Within ωB97X-D3(BJ), gaseous PbI4⁻ (doublet, anion of: lead tetraiodide) is found to have a Pb-I distance (center to ligand) of 2.843 Å, a smallest I-Pb-I angle of 109 degrees and a largest I-Pb-I angle of 110 degrees.